Calculated properties

According to r2SCAN+rVV10, rhombohedral Tl2Na3I5 (space group R-3m) has a mean electron effective mass of 0.66 electron masses.
According to r2SCAN, Na4RuN3 (space group Cc) has a mean electron effective mass of 11.00 electron masses.
According to r2SCAN, Rb2InRhO4 (space group P-3m1) has a mean electron effective mass of 7.30 electron masses.
According to r2SCAN, Mg6CdZnO8 (space group P4/mmm) has a mean electron effective mass of 0.35 electron masses.
According to r2SCAN+rVV10, CsAsCl4 (space group P21) has a mean electron effective mass of 0.68 electron masses.
At the r2SCAN+U level, Ba2CaCuMn2F14 (space group C2/c) shows a mean electron effective mass of 40.00 electron masses.
At the r2SCAN+U level, monoclinic CrAlNa2O4 (space group P2/m) shows a mean electron effective mass of 2.10 electron masses.
At the r2SCAN level, monoclinic Pm2PrLi3Se6 (space group C2/m) shows a mean electron effective mass of 0.44 electron masses.
At the r2SCAN+U+rVV10 level, triclinic InFe2Br6Cl2 (space group P1) shows a mean electron effective mass of 9.50 electron masses.
According to r2SCAN, monoclinic NpPb2Ag2O6 (space group C2/m) has a mean electron effective mass of 5.40 electron masses.
According to r2SCAN+rVV10, CsReBr4 (space group Pbca) has a mean electron effective mass of 23.00 electron masses.
According to r2SCAN+U, trigonal OsCoSrO6 (space group P312) has a mean electron effective mass of 7.60 electron masses.